The band of the O-H stretch of OH bonded to Hf (the highest in wavenumber of 3 such; one mode per cell) at the reacting site before the step Hf-O-H* + SiCl4 → Hf-O-SiCl3* + HCl (earlier: HfCl4 binds at O-H and loses Cl as HCl, then H2O replaces the grafted group's Cl with OH, releasing HCl (three times)) on α-cristobalite SiO2(101) with 4.9 single silanols per nm² (1.6 nm² cell) was studied in DFT-PBEsol, where its mean length of the stretching bonds equals 0.964 Å.
Within DFT-PBEsol, the band of the Si-O stretch of O bonded to Hf and Si (mixed with the Hf-O stretch of O bonded to Hf and Si; one mode per cell) at the reacting site after the step O-H* + Hf(NEtMe)4 → O-Hf(NEtMe)3* + HNEtMe on OH/H-terminated Si(100)-(2×1) (one of each per dimer, all OH on the same side of the dimer row) (1.2 nm² cell) (remark: the product may have lower forms) is found to have a mean length of the stretching bonds of 1.651 Å.